Computed values

| formula | symmetry | case | method | energy relative to the unstrained cell [meV/atom] | mean in-plane stress, positive in tension [GPa] |
|---|---|---|---|---|---|
| ordered WGe0.5Si1.5 | Amm2 | -2.25% biaxial strain in (001), no Poisson relaxation | MACE-MPA-0 (machine-learned potential) | 31.17 | -16.81 |
| argutite (GeO2) | - | (001) in-plane biaxial strain of +1% | DFT (PBE) | 1.758 | 3.084 |